Calculations on Ru at the C position (Ru$_\text{C}$) in 4H-SiC (4H phase, carbon k position, uncharged) with PBEsol (remark: from a small supercell, whose images affect the defect strongly) yield a d(Ru–Si) for the 4 closest Si atoms of 2.16 Å and a spring constant along the Ru–Si axis for each of the 4 nearest Si atoms of 19.6 eV/Å².